First-principles data

With RPBE, we obtain for Mn at the Σ13 (431)[-111] symmetric tilt grain boundary in bcc Mo (one solute atom per 1.01 nm²) (remark: the same calculation in r2SCAN missed its lab check) an impurity segregation energy from substitutional solution in bulk molybdenum, energetically most favourable site (negative if bound) of -0.51 eV.